With r²SCAN-D4/SMD//B3LYP-D4, we obtain for Mo–O bond cleavage in MoO₂(OH)-OMoO₂OH (a cluster model of MoO₃) by HF in aqueous solution (explicit solvation by 6 further H2O, 1 mol dm⁻³ etchant, mechanism in which the metal first coordinates the new ligand) (remark: this method missed its lab check; includes the metal's uptake of water; the metal may hold too few waters; forms with a further bridge, which can be much lower, were left out) a complexation free energy at 25 °C (reactant complex minus separated reactants) of -4.3 kJ mol⁻¹, a Gibbs free energy of the first transition state (Mo-F bond formation and H transfer) relative to the separated reactants at 25 °C of -3.5 kJ mol⁻¹, a free-energy difference at 25 °C (first intermediate, with the bond intact and a non-water entering group attached to the metal, minus separated reactants) of -32.2 kJ mol⁻¹, a Gibbs free energy of the second transition state (H transfer) relative to the separated reactants at 25 °C of -16.9 kJ mol⁻¹, a relative free energy of the bond-intact second intermediate bearing a new non-aqua ligand on the metal (25 °C, sum of isolated reactants set to zero) of -10.9 kJ mol⁻¹ and a Gibbs energy ΔG of the Mo–O bond-breaking transition state TS3 at 25 °C referenced to infinitely separated reactants of 6.6 kJ mol⁻¹.

Calculations on the cleavage of the Si–H bond in the silicon cluster model SiH(SiH₃)₂–H by HF in aqueous solution (without additional explicit water molecules, etchant 1 mol L⁻¹, direct path (no adduct)) with PBE0-D3(BJ)/SMD//B3LYP-D4 (remark: this method missed its lab check) yield a complexation free energy at 25 °C (reactant complex minus separated reactants) of 18.1 kJ mol⁻¹, a relative Gibbs free energy of the TS for Si–F formation, Si–H cleavage and H transfer at 25 °C (separated reactants = 0) of 168.7 kJ mol⁻¹ and a ΔGPC relative to isolated reactants (T = 25 °C) of -52.3 kJ mol⁻¹.

With ωB97M-V/C-PCM//B3LYP-D4, we obtain for the Si-Si bond of the silicon native-oxide cluster model SiH(OSiH₃)₂-SiH₃ undergoing oxidation by H₂O₂ plus NH₃ in aqueous solution (multi-step oxidation pathway, 3 extra explicit waters, 1 mol L⁻¹ pre-associated etchant) (remark: this method missed its lab check) a complexation free energy at 25 °C (reactant complex minus separated reactants) of 43.9 kJ mol⁻¹, a ΔG(INT) vs. separated reactants (adduct, 25 °C) of 27.8 kJ mol⁻¹, a ΔG(TS2) vs. separated reactants (Si–O formation, Si–Si and O–O scission, H transfer, 25 °C) of 57.6 kJ mol⁻¹ and a ΔGPC relative to isolated reactants (T = 25 °C) of -519.2 kJ mol⁻¹.

With r²SCAN-D4/SMD//B3LYP-D4, we obtain for the aqueous cleavage of the Si-O bond of SiF3-OTi(OH)3 (a cluster model of a silicate of Ti) by acid hydrolysis with H3O⁺ (3 further explicit waters, etchant at 1 mol/L, associative path) (remark: this method missed its lab check; includes the metal's uptake of water; the metal may hold too few waters; forms with a further bridge, which can be much lower, were left out) a complexation free energy at 25 °C (reactant complex minus separated reactants) of -2.7 kJ mol⁻¹, a ΔG_TS1 relative to the sum of the isolated reactants (Si–O bond making, T = 25 °C) of 21.4 kJ mol⁻¹, a free energy of intermediate 1 (adduct) at 25 °C with respect to the separated reactants of 12.9 kJ mol⁻¹, a Gibbs free energy of the second transition state (H transfer) relative to the separated reactants at 25 °C of 10.7 kJ mol⁻¹, a Gibbs free energy change from the separated reactants to the second intermediate, an adduct, at 25 °C of 8.2 kJ mol⁻¹ and a Gibbs energy ΔG of the Si–O bond-breaking transition state TS3 at 25 °C referenced to infinitely separated reactants of 38.4 kJ mol⁻¹.